Computed values

Bi12NiO20 (space group I23), (110) face, a half layer of Bi termination above 3 O by r²SCAN -> surface energy per unit area 0.51 J/m2
LaAgOS (space group P4/nmm), (001) surface, ending in half a plane of Ag over S by r²SCAN -> surface energy per unit area 0.83 J/m2
Bi5Cl12Ga3 (space group R-3c), (10-14) face, Cl termination above Ga, Cl, Cl, BiCl, Cl, Cl and Bi by r²SCAN+rVV10 -> surface energy per unit area 0.21 J/m2
Cr3MnZr2 (space group C2/m), (001) face, a half layer of Mn termination above Zr by r²SCAN -> surface energy per unit area 2.27 J/m2
Mg3Ru2Y4 (space group P2/m), (100) face, a half layer of Mg termination above Y by r²SCAN -> surface energy per unit area 0.76 J/m2
L21 AlPd2Ti, (111) face, a half layer of Al termination above Pd by r²SCAN -> surface energy per unit area 1.77 J/m2
YNiBC (space group P4/nmm), (100) surface, ending in YNiBC over YNiBC by r²SCAN -> surface energy per unit area 2.29 J/m2
Au2InZr2 (space group P4/mbm), (100) face, a half layer of In termination above Au by r²SCAN -> surface energy per unit area 1.53 J/m2
B-niobia (space group C2/c), (100) face, O termination above Nb by r²SCAN -> surface energy per unit area 0.94 J/m2
MgS4Ta2 (space group Imm2), (010) face, a half layer of Mg termination above 2 S by r²SCAN -> surface energy per unit area 0.77 J/m2
GeMn2 (space group P6_3/mmc), (11-20) face, GeMn2 termination above GeMn2 by r²SCAN -> surface energy per unit area 1.09 J/m2
L12 Ag3Mg (space group Pm-3m), (110) face, a half layer of Ag termination above MgAg by r²SCAN -> surface energy per unit area 1.09 J/m2